When an O atom (bonded to 2 Ga and 1 Zn at 1.83 to 1.93 Å) in amorphous InGaZnO4 quenched at 3 K/ps (pristine structure from quench run 7) is calculated with HSE06 on r2SCAN geometries (remark: such values missed their lab check; a learned potential made the glass), the ¹⁷O quadrupole coupling C_Q (eQV_zz/h) is 6.24 MHz.